Computed values

[RPA@r²SCAN] BaNbNO2 (P4mm): formation energy = -2.4 eV atom⁻¹
[PBEsol] LaPdAu2 intermetallic (R3m): D(E) averaged from about 0.2 eV below to about 0.2 eV above EF = 0.449 states/eV per atom, average vF = 4.988 10⁵ m/s
[HSE06] Ti2WAl3 intermetallic (Cmmm): formation energy = -0.3 eV atom⁻¹
[r2SCAN] SrCa3N2F2 (R-3m): mean atomic volume = 16 A^3/atom